Simulation summary

formula; symmetry; system; theory; remark; result; lab value
Pb3HgTe4; C2/m, monoclinic; -; PBEsol; without LO-TO splitting; highest Γ-point phonon frequency 110 cm⁻¹; -
Pb3SnS4; R-3m, rhombohedral; lattice fixed to that of Pb3SnSe4; PET-OMAD-S (machine-learned potential); -; wavenumber of the lowest-lying optical phonon at the Brillouin zone centre (negative if imaginary) -76.67 cm⁻¹; -
HfMoS4; C2/c, monoclinic; -; r2SCAN+rVV10; without LO-TO splitting; highest Γ-point phonon frequency 395 cm⁻¹; -
33R-SiC; R3m; +3% biaxial strain in the (0001) plane, other dimensions held; HSE06; -; theoretical direct gap E_g,dir 4.030 eV; unstrained SiC (3C, F-43m): smallest direct gap 6.0 eV (298 K)